Computed values

We ran r2SCAN on a Zr substitutional on Nb (Zr_Nb) in TiNb2Sn (P4_2/mmc) (site fraction 1/16) and found that its energy of substitution is -0.06 eV.